VRu2Si in P42/mmc was studied in r²SCAN, where its density of states within about 0.4 eV of the Fermi level equals 0.501 states/eV per atom, its spin polarisation near the Fermi level equals 55.02 % and its largest spin moment on one atom equals 1.175 μB.

A gold substitutional on palladium (AuPd) (4-fold site) in La<sub>2</sub>Pd<sub>3</sub>AgP<sub>4</sub> in C222 (sublattice concentration 1/9) was studied in LDA, where its density of states within about 0.4 eV of the Fermi level equals 0.343 states/eV per atom.

A neutral Mn vacancy (next to 4 Cr and 4 V) in VCr2Mn3 in P4/mmm (24-atom cell) was studied in PBEsol, where its density of states within about 0.4 eV of the Fermi level equals 1.232 states/eV per atom.

Within PBEsol, a bismuth substitutional on germanium (BiGe) in copper germanium telluride in Cc (sublattice concentration 1/6) is found to have a density of states within about 0.4 eV of the Fermi level of 0.305 states/eV per atom.

A neutral S vacancy in Ti2S3 in P-31c (40-atom cell) was studied in r²SCAN, where its density of states within about 0.4 eV of the Fermi level equals 0.593 states/eV per atom.

Within r2SCAN+rVV10, a neutral vacancy on the ruthenium sublattice (VRu) in La<sub>2</sub>Ru<sub>2</sub>Al in Immm (35 atoms per supercell) is found to have a density of states within about 0.4 eV of the Fermi level of 0.677 states/eV per atom.

Ag substituting for Rh in IrRhZnAl in F-43m (1 in 8) was studied in HSE06, where its density of states within about 0.4 eV of the Fermi level equals 0.207 states/eV per atom.

Within PBEsol, Zn substituting for Ag in AgCu6 in R-3 (1 in 4) is found to have a density of states within about 0.4 eV of the Fermi level of 0.297 states/eV per atom.